Calculated properties

C10H10N2O4 (space group P21/c) by r²SCAN+rVV10 shifted to the HSE06 gap -> refractive index approximately perpendicular to (001) at a wavelength of 589 nm 1.59, refractive index at 589 nm for light polarized along b 1.66, refractive index for 589 nm light polarised at an angle of 7° to the a-axis 1.94
Ca2MgZn (space group Cmcm) by r²SCAN -> orbital-resolved DOS at E_F for Ca 3d (eV⁻¹ per Ca atom) 0.74, orbital-resolved DOS at E_F for Zn 3d (eV⁻¹ per Zn atom) 0.005
Si2BAs (space group I-42d) by r²SCAN -> elastic stiffness constant C11 213 GPa, elastic stiffness constant C12 63.4 GPa, elastic stiffness constant C13 64.9 GPa, elastic stiffness constant C33 208 GPa, elastic stiffness constant C44 114 GPa, elastic stiffness constant C66 113 GPa
ZnMnSiO5 (space group P-1) by r²SCAN+U -> E_hull 76 meV/atom, calculated density 4.60 g/cm^3